DFT results

Task: estimate the r²SCAN+rVV10 result for tetragonal Sc2Pt2Ni2ZnIn in P-4m2.
Answer: formation energy -0.72 eV atom⁻¹

Task: estimate the MACE-MPA-0 (machine-learned potential) result for tetragonal PbAgO2 (lead silver oxide) in P4/mmm.
Answer: formation energy -0.66 eV atom⁻¹

Task: estimate the MACE-MPA-0 (machine-learned potential) result for trigonal Mg2Y3In intermetallic in P-3m1.
Answer: formation energy -0.28 eV atom⁻¹

Q: What does SOGGA give for orthorhombic Zr2HfN3 (zirconium hafnium nitride) in Immm?
A: The formation energy is -1.98 eV atom⁻¹.

Q: What does r2SCAN give for tetragonal Ga5NAs4 in I-4?
A: The formation energy is -0.40 eV atom⁻¹.

Q: What does MS2 give for BaSr2CaPt in P4/mmm (remark: doubtful: it includes the strain energy of another functional's geometry)?
A: The formation energy is -0.32 eV atom⁻¹.

Q: What does HSE06 give for tetragonal Sc2HfTaO (scandium hafnium tantalum oxide) in P4/mmm (remark: doubtful: it includes the strain energy of another functional's geometry)?
A: The formation energy is -1.07 eV atom⁻¹.

Task: estimate the PET-MAD-S 1.6 (machine-learned potential) result for monoclinic Ta2W2Mo intermetallic in C2/m.
Answer: formation energy -0.08 eV atom⁻¹

Task: estimate the RPA@r²SCAN result for tetragonal Al4SnSiS2 in I-4.
Answer: formation energy -0.50 eV atom⁻¹

Task: estimate the PBEsol result for monoclinic InGa3SbAs3 in Pm.
Answer: formation energy -0.17 eV atom⁻¹

Task: estimate the AM05 result for orthorhombic TaNbPt3 intermetallic in Cmcm (remark: doubtful: it includes the strain energy of another functional's geometry).
Answer: formation energy -0.62 eV atom⁻¹

Task: estimate the r²SCAN+rVV10 result for tetragonal CaScP (calcium scandium phosphide) in P4/nmm.
Answer: formation energy -1.07 eV atom⁻¹